DFT results

| Crystal | System | Functional | Remark | Solute segregation energy, referenced to a substitutional site in bulk MoSi2 (negative values favour segregation) [eV] |
|---|---|---|---|---|
| S_Si at the (114)[1-10] symmetric tilt grain boundary in C11b MoSi2 | solute on the Si site 0.2 Å away from the interface plane, boundary area of 0.81 nm² per solute atom | r2SCAN | not checked against measurements | -0.85 |